First-principles data

Q: What does r2SCAN give for Ir2Si2Th(111) in P4/nmm?
A: The WF is 4.25 eV.

Q: What does r2SCAN give for Ti4V3(211) in P21/m?
A: The WF is 4.31 eV.